Simulation summary

Formula, Space group, Theory, Calculated band gap [eV]
rhombohedral Sc₂GaAlO₆, "R3, no. 146", r²SCAN, 5.4